Computed values

At the DFT (r2SCAN) level, ordered ZnGa0.5Al4.5 in P4/mmm (remark: metallic, and in good metals electrons carry most of the heat) shows a bulk over shear modulus of 2.48, a longitudinal sound speed of 5.89 km/s, a transverse sound speed of 3.02 km/s, a mean sound speed of 3.38 km/s, a Debye temperature of 401 K and a minimum lattice thermal conductivity of 1.1 W/(m K).
At the DFT (r2SCAN) level, La6Co2Ru in C2/m shows a mean Bader basin volume (La) of 30.0 Å³, a mean Bader basin volume (Co) of 26.0 Å³ and a mean Bader basin volume (Ru) of 29.8 Å³.
At the DFT (r2SCAN) level, MgPd5Zn2 in I4/mmm shows a volume of 14.6 Å³ per atom.
At the DFT (r2SCAN) level, Ru2ZrGa in Fm-3m shows a wavelength (dip in reflectance) of 460 nm and a reflectance (dip in reflectance) of 38 %.
At the DFT (r2SCAN) level, In5SnBi in P4/mmm shows a unscreened plasma energy of free electrons of 7.24 eV, a least unscreened plasma energy over polarisations of 7.11 eV, a lowest plasmon of 11.43 eV, a plasmonic quality −ε1/ε2 at 633 nm of 1.6, a sunlight absorbed by an opaque piece of 16 % and a daylight through a 10 nm film of 16 %.
According to r2SCAN+rVV10, C11H15BF2 in P-1 has a mean Bader charge (C) of -0.09 e, a mean Bader charge (H) of 0.03 e, a mean Bader charge (B) of 2.33 e and a mean Bader charge (F) of -0.86 e.
According to r2SCAN+rVV10, C18H14N2O in C2/c has a field gradient Vzz (O) of 14.0 ×10²¹ V/m², a field gradient's asymmetry (O) of 0.17, a quadrupole coupling size (O) of 8.66 MHz, a highest NQR line (O) of 2.58 MHz, a field gradient Vzz (N) of -8.58 ×10²¹ V/m² and a field gradient's asymmetry (N) of 0.11.
At the DFT (r2SCAN) level, Hf5PdSb3 in P63/mcm shows a states at Fermi level with spin-orbit coupling of 0.59 per eV per atom.
At the DFT (r2SCAN) level, Rb3K(CO3)2 in P-3m1 shows an energy of formation of -1.89 eV per atom.
At the DFT (r2SCAN) level, CaLaON in R3m shows an electron density of states mass of 1.5 m_e, an effective density of conduction states at 300 K of 4.8e+19 per cm³, a distance to the next conduction band of 2.53 eV, a hole mass of 8.4 m_e, a hole density of states mass of 23 m_e and an effective density of valence states at 300 K of 2.7e+21 per cm³.
According to hybrid DFT (HSE06), LiBa2OsO6 in Fm-3m has a sizes of the largest moments within atomic spheres (Os) of 0.43 μB.
At the r2SCAN+rVV10 level, the 155Gd Mössbauer spectrum of Gd4OsCl4 in C2/c shows a mean isomer shift against a source in SmPd3 of 0.28 mm/s.